First-principles data

intermetallic Ni8FeCo (Cmmm) (in the unit cell of Rh8FeCo) was studied in DFT (PBEsol), where its electronic DOS in a window of about ±0.2 eV centered on the Fermi energy equals 1.604 states/eV per atom, its spin polarisation near the Fermi level equals -78.67 % and its highest spin magnetic moment among all atomic sites equals 2.952 μB.
Within DFT (PBEsol), the scandium bismuth oxide ScBiO4 (Cmmm) is found to have a bulk elastic modulus of 159 GPa.
Within WC, V2Pd3Zn (P4/mmm) (remark: doubtful: it includes the strain energy of another functional's geometry) is found to have an E_form of -0.3 eV per atom.
Within r2SCAN+D3(BJ), C7H7ClO4 (P-1) (+4.5% biaxial strain in the (010) plane, other dimensions held) is found to have a direction-averaged hole mass m_h (harmonic mean) of 6.481 mₑ.
KTlC2O6 (R-3) was studied in MACE-MPA-0+D3(BJ) (machine-learned potential), where its G_H equals 18.86 GPa, its Young's modulus (Voigt–Reuss–Hill average) equals 49.91 GPa, its elastic tensor component C11 equals 92.57 GPa, its elastic tensor component C12 equals 39.94 GPa, its elastic tensor component C13 equals 33.84 GPa and its elastic tensor component C33 equals 48.62 GPa.
Within hybrid DFT (HSE06), the cadmium nitride Cd3N2 (C2/m) is found to have a calculated E_gap of 0.0 eV.
Within DFT (r2SCAN), Lu3O4Br (P4/mmm) (remark: doubtful) is found to have a direction-averaged hole mass m_h (harmonic mean) of 1.175 mₑ.
Fe6GaCd (P4/mmm) was studied in DFT (r2SCAN), where its E_form equals 0.1 eV per atom.
the chromium fluoride CrF6 (R-3) (ε_biax = +0.75% in the (11-20) plane) was studied in r2SCAN+rVV10 (remark: doubtful: two programs disagree under rev-vdW-DF2), where its mean atomic volume equals 12 A^3/atom.
Re2CrMn3 (R-3m) was studied in PET-OMat-S (machine-learned potential), where its mean atomic volume equals 12 A^3/atom.
Y2H2BrI3 (P-3m1) (P-3m1 configuration, 20% heteroatomic pairs) was studied in r2SCAN+D3(BJ), where its E_form equals -1.7 eV per atom.
the tungsten sulfide WS3 (Pbcn) was studied in HSE06+D3(BJ), where its calculated E_g (direct) equals 1.335 eV.